{"formula": "Au5ZnSb", "sg": "P4/mmm", "xc": "r2SCAN", "5d-projected local density of states at the Fermi level per eV per gold atom": 0.11, "3d-projected local density of states at the Fermi level per eV per zinc atom": 0.004, "5s-projected local density of states at the Fermi level per eV per antimony atom": 0.058, "5p-projected local density of states at the Fermi level per eV per antimony atom": 0.67}
{"formula": "Sc4Hf3TaN8", "sg": "R-3m", "xc": "r2SCAN", "volume per atom [Å^3/atom]": 11.3}
{"formula": "Mg2Au5Al intermetallic", "sg": "Pbam", "xc": "r2SCAN", "interband contribution to ε2 at 0.5 eV": 98, "interband contribution to ε2 at 0.75 eV": 51, "interband contribution to ε2 at 1 eV": 40, "interband contribution to ε2 at 1.25 eV": 32, "interband contribution to ε2 at 1.5 eV": 24, "interband contribution to ε2 at 2 eV": 15}
{"formula": "NaAg5F6", "sg": "C2/m", "xc": "r2SCAN", "splitting of the top two valence bands [eV]": 0.03}
{"formula": "Sr2AgSn5 intermetallic", "sg": "I4mm", "xc": "r2SCAN", "4d-projected local density of states at the Fermi level per eV per strontium atom": 0.50, "4d-projected local density of states at the Fermi level per eV per silver atom": 0.065, "5s-projected local density of states at the Fermi level per eV per tin atom": 0.069, "5p-projected local density of states at the Fermi level per eV per tin atom": 0.45}
{"formula": "V2O3F", "sg": "Imma", "xc": "HSE06", "calculated bandgap energy [eV]": 1.86}
{"formula": "LaPdZn3 intermetallic", "sg": "Cmcm", "xc": "r2SCAN", "lanthanum 5d occupation number per atom": 2.6, "band center ε_5d − EF of occupied La states [eV]": -2.17, "lanthanum 4f occupation number per atom": 0.2, "band center ε_4f − EF of occupied La states [eV]": -1.70, "palladium 4d occupation number per atom": 9.4, "band center ε_4d − EF of occupied Pd states [eV]": -3.32}
{"formula": "PuIBrCl", "sg": "Imm2", "xc": "r2SCAN+rVV10", "volume per atom [Å^3/atom]": 36.7}
{"formula": "Mg2RuZn3", "sg": "R-3m", "xc": "r2SCAN", "stiffness coefficient c11 [GPa]": 155, "stiffness coefficient c12 [GPa]": 66.1, "stiffness coefficient c13 [GPa]": 65.4, "stiffness coefficient c33 [GPa]": 220, "stiffness coefficient c44 [GPa]": 50.8, "stiffness coefficient c14 [GPa]": 13.1}
{"formula": "Ti4Ru5Zn intermetallic", "sg": "P4/mmm", "xc": "r2SCAN", "plasma energy ħω_p [eV]": 4.57, "√⟨v_F²⟩ [×10⁵ m/s]": 5.16, "product of electrical resistivity ρ and carrier mean free path λ [×10⁻¹⁶ Ω m²]": 13.6, "lowest free-carrier plasma energy [eV]": 4.38, "Drude plasma energy (maximum over directions) [eV]": 4.66, "resistivity × MFP along the best axis [×10⁻¹⁶ Ω m²]": 13.5}
{"formula": "ordered SnTe0.2S0.8", "sg": "C2/m", "xc": "r2SCAN+rVV10", "band center ε_5p − EF of occupied Te states [eV]": -3.53, "sulfur 3p occupation number per atom": 4.6, "band center ε_3p − EF of occupied S states [eV]": -3.97}
{"formula": "UFe4P12", "sg": "Im-3", "xc": "r2SCAN", "⟨q_Bader⟩(U) [e]": 1.76, "⟨q_Bader⟩(Fe) [e]": 0.26, "⟨q_Bader⟩(P) [e]": -0.23}